Heusler TiFe2Ge by DFT (PBEsol) -> average volume per atom 11.6 Å^3/atom
NbWVC3 in Amm2 by LAK -> DOS within ~0.2 eV of EF 0.630 states/eV per atom
ordered Mg0.75Hg0.25S0.5Se0.5 in R3m by DFT (LDA) -> ΔHf -1.06 eV atom⁻¹
AuGaTe2 in I-42d, +3.6% uniaxial strain along [110] by r²SCAN0 -> elastic strain energy 7.444 meV/atom, σ (uniaxial, tension positive) 2.198 GPa
Hg3Sb2Br2 in P-1 by r²SCAN+D3(BJ) -> ΔHf -0.32 eV atom⁻¹
ordered Ti3ZnAl1.5In0.5 in I4mm by HSE12s -> DOS within ~0.4 eV of EF 0.615 states/eV per atom, mixing energy relative to Ti3ZnAl2 and Ti3ZnIn2 in the P4/mmm structure 3.735 meV/atom
MgZn5 in P-6m2 by DFT (r2SCAN) -> average volume per atom 15.3 Å^3/atom
Cd2OSe in P3m1, under an applied pressure of 1 GPa by hybrid DFT (HSE06) -> min. optical phonon freq. at Γ (imag. as negative) 37.83 cm-1